Q: What does r²SCAN give for the (110) surface of Cs3SiSe3 in C2/m?
A: The ionization potential (IP) is 3.19 eV.

Q: What does r²SCAN give for CaSi2Sr4 in C2/m, no. 12 (remark: the magnetic order is undecided)?
A: The largest site-resolved magnetic moment is 0.09 Bohr magnetons and the spin polarization ratio at the Fermi energy (absolute value) is 9 %.

Task: estimate the r²SCAN result for BaClHgI in P4/nmm, no. 129.
Answer: formation energy per atom -1.82 eV per atom

Q: What does r2SCAN+DMFT at 600 K with a fixed double counting, paramagnetic give for HfMn8Ti2Zr in P3m1, no. 156 (double counting: fixed, bands: r2scan, kelvin: 600)?
A: The gap in the paramagnetic DMFT spectral function is 0.0 eV, the max. long-lived local moment m_z (DMFT, PM phase) is 1.02 Bohr magnetons and the maximum DMFT instantaneous local moment √⟨m_z²⟩ is 2.34 Bohr magnetons.

Q: What does r²SCAN give for C3Co2FeLu3 in P-4m2, no. 115?
A: The D_calc is 9.38 g/cc, the crystal binding energy relative to isolated atoms is 5.91 eV per atom and the DOS at E_F is 0.377 per eV per atom.

Experiment gives P3N5 (phase not stated) a formation enthalpy of -0.387 eV/atom (298 K).
Task: estimate the r²SCAN result for gamma-phosphorus(V) nitride.
Answer: formation energy per atom -0.33 eV per atom

Task: estimate the r²SCAN result for MoOTa in P-1, no. 2.
Answer: net magnetic moment μ 0.00 μB per atom

Task: estimate the r²SCAN result for AlCoO3 in R3c, no. 161.
Answer: formation energy per atom -2.31 eV per atom

Task: estimate the r2SCAN+rVV10 result for V6Rh7Bi7 in P1.
Answer: net magnetic moment μ 0.00 μB per atom

Q: What does r²SCAN give for Mn4Pt2Si in Pmmm, no. 47?
A: The D_calc is 10.02 g/cc, the energy relative to the most stable decomposition products is 123 meV atom⁻¹, the crystal binding energy relative to isolated atoms is 4.60 eV per atom and the DOS at E_F is 0.50 per eV per atom.

Task: estimate the r²SCAN result for InO5RuSr in C2/c, no. 15.
Answer: net magnetic moment μ 0.00 μB per atom

Q: What does r²SCAN give for CNb8 in C2/m, no. 12 (spin polarization neglected)?
A: The formation energy per atom is -0.17 eV per atom.